Task: estimate the TM result for orthorhombic Zr₂SeS in Ama2, no. 40 (remark: doubtful: it includes the strain energy of another functional's geometry).
Answer: heat of formation -1.47 eV atom⁻¹